Computed values

With transition-state theory on HSE06-D3(BJ)//r²SCAN+rVV10 with a ωB97M-V cluster correction, we obtain for the reaction O-SiCl3* + H2 → O-SiHCl2* + HCl (co-reactant's ligand exchange; following O-H* + SiCl4 → O-SiCl3* + HCl; the grafted Si is bonded to one O of the surface) on α-cristobalite SiO2(101) surface with 4.9 single silanol groups/nm² (cell area 1.63 nm²) (remark: r2SCAN+rVV10 missed its lab check on barriers) a log10 of the rate of crossing the barrier in s⁻¹ (from the gas at 1 Torr, per free site, 100 °C) of -27.9, a log10 of the rate of crossing the barrier in s⁻¹ (from the gas at 1 Torr, per free site, 200 °C) of -21.1, a log10 of the rate of crossing the barrier in s⁻¹ (from the gas at 1 Torr, per free site, 300 °C) of -16.7 and a log10 of the rate of crossing the barrier in s⁻¹ (from the gas at 1 Torr, per free site, 400 °C) of -13.6.
With a mean-field microkinetic model on RPBE//rev-vdW-DF2 (worse than guessing on published processes), we obtain for plasma-free (thermal) ALD of Ru on Ru(10-15) (pulse order: Ru(acac)2(CO)2, O2, H2) (doses: 10 Pa for 2 s then 100 Pa for 10 s then 100 Pa for 10 s, with 5 s purges, acac: acetylacetonate) (remark: this model missed its lab check; every site acts as a step edge in the model; the model has no sink for the precursor's carbon, so any that stays limits growth; no sign that the precursor is stable) a highest temperature of the ALD window (scanned from 50 to 400 °C) of 175 °C.
With RPBE//rev-vdW-DF2, we obtain for Ti(CH2)Cl3(ads) → TiCl3(ads) + CH2(ads) on C54-TiSi2(131), Si/Ti-terminated, Miller indices referred to axes a < b < c (remark: this method puts whole depositions too far uphill) a reaction energy (each species adsorbed separately) of -0.88 eV.
With HSE06 at r²SCAN's lattice, we obtain for the Be_In–S_P complex in zinc-blende InP in F-43m, No. 216 (charge 0, C3v symmetry, local vibrational mode: the 3rd highest of 6, mostly of atoms other than the defect's Be, 2-fold degenerate, in a phonon gap) (remark: its lab check passed, but had no case like this) a harmonic wavenumber (64-site cell, one k-point) of 254 cm-1.
With r²SCAN+rVV10, we obtain for Li and Si co-doped wurtzite GaN (8.33% and 16.7% of cation sites, respectively) (cell and ions relaxed to zero stress, single Ga36Si8Li4N48 SQS cell) (remark: the same calculation in HSE06 missed its lab check) a calculated band gap (counting any defect levels) of 1.6 eV.
Calculations on a Nb_Mg center in ordered Mg0.5Zn0.5O in Pmc2_1, No. 26 (ordered phase of the alloy) with HSE06 (remark: a further charge may be stable) yield a highest stable charge of 3 e and a lowest stable charge of 0.00 e.
Calculations on N on O's site next to Sr on Hf's site in HfO2 in Pca21 (charge -1, at a 3-fold site of O, C1 symmetry) with RPBE at r²SCAN's lattice yield a bond length N-O (at the defect) of 1.559 Å.
Calculations on a C atom (in C2H6N; bonded to 3 H and N; one of 2 alike) of reacted Ti(NMe2)4 (split into C6H18FN3Ti (with F from the slab, with no bond to the surface) and C2H6N (on Si)) on F–Si(100)(2×1) with one Si–F bond per dimer atom (surface coverage 0.85 nm⁻²) with r²SCAN+rVV10 (remark: other products may be lower) yield a shortest bond length C-H of 1.08 Å, a longest bond length C-H of 1.10 Å, a bond length C-N of 1.46 Å and a height above the adsorbate-free surface's top heavy atom of 0.8 Å.
With RPBE on rescaled r²SCAN geometries, we obtain for an unsupported nanowire of diameter 1.05 nm with its axis along [10-10], made of Re in P6_3/mmc, No. 194 (longitudinal transport at 300 K, 28 atoms per period) (remark: not checked against measurements; functionals differ widely on its moments) a ballistic conductance (Fermi level shifted by -0.2 eV) of 5.29 G₀, a ballistic conductance (Fermi level shifted by -0.1 eV) of 5.81 G₀, a ballistic conductance (Fermi level shifted by +0.1 eV) of 8.15 G₀ and a ballistic conductance (Fermi level shifted by +0.2 eV) of 6.06 G₀.
With r²SCAN+rVV10, we obtain for a surface Co atom (bonded to 9 Co, and to Co of the adsorbate; 0.1 Å below the adsorbate-free surface's top heavy atom; one of 2 alike) beside intact adsorbed CoCp2 on adsorbate-free Co(0001) (surface coverage 1.19 nm⁻²) (remark: partly dissociated, with a bond stretched by over 18%; at best metastable, as a reacted form is lower) a shortest bond length Co-Co of 2.35 Å, a longest bond length Co-Co of 2.58 Å and a bond length Co-Co (to the adsorbate) of 2.30 Å.
With PBE0-D3(BJ)/SMD//B3LYP-D4 with no outer waters, we obtain for the formation of [Mo(C2H3O2)(OH)3(H2O)2] and H2O from [Mo(OH)4(H2O)2] and C2H4O2 in aqueous solution (ligand, in any protonation state: acetate) (remark: not checked against measurements, and ωB97M-V/SMD's mean absolute error on binding constants is 9.3 log units) a log10 of the equilibrium constant at 25 °C of 5.9.
Calculations on the reaction H2O2* → 2 OH* on Ir(111) precovered with 7.8 CO per nm² (1.03 nm² cell) with harmonic transition-state theory on rev-vdW-DF2 (remark: this method missed its lab check on clean surfaces' barriers; the layer rearranges into a higher form than its reference, and a lower one may exist) yield a log10 of the forward rate constant in s⁻¹ (200 °C) of 12.3, a log10 of the forward rate constant in s⁻¹ (300 °C) of 12.3, a log10 of the forward rate constant in s⁻¹ (400 °C) of 12.4 and a log10 of the backward rate constant in s⁻¹ (300 °C, per site at unit coverages) of -6.5.